First-principles data

crystal  case  functional  remark  base-10 logarithm of the uptake rate on Mo(110) relative to ZrO₂ at 250 °C
bare Mo(110) versus hydroxylated monoclinic ZrO2(-111), with 4.5 bridging OH per nm²  initial uptake of MoO2Cl2 after the inhibitor butylphosphonic acid (100 Pa; a full layer wherever it stays), precursor at 10 Pa  transition-state theory on r2SCAN+rVV10 (no better than guessing on published processes)  this method missed its lab check on sticking probabilities; first steps on ideal surfaces, not a film's selectivity; this approach missed its lab check on selectivity; uptake on ZrO2 is rough  -17.1